DFT results

Within SG4, tetragonal PdZn3 [I4/mmm] is found to have an electronic DOS in a window of about ±0.2 eV centered on the Fermi energy of 0.311 states/eV per atom.
A (100) film of CoIr3 (~8 Å thick, outermost Co replaced by Rh) was studied in DFT (PBEsol), where its average nearest-neighbor distance equals 2.589 Å, its vertical height h between the lowest and highest atoms equals 5.655 Å and its nearest-neighbour separation between a substitutional atom and the host film equals 2.630 Å.
Chlorine at the sulfur position (Cl_S) (4-fold site) in orthorhombic BaCo2S3 [Cmcm] (site fraction 1/12) was studied in DFT (r2SCAN), where its a-axis lattice constant equals 8.549 Å, its b lattice parameter equals 10.87 Å, its cell parameter along the c axis equals 5.444 Å, its avg. dopant–NN distance (4 neighbors) equals 2.490 Å and its change in cell volume per atom equals 0.123 %.
Within DFT (r2SCAN), monoclinic CdO2Sn(001) surface [P21/m] (15.3 Å thick) is found to have a computed E_gap of 1.33 eV.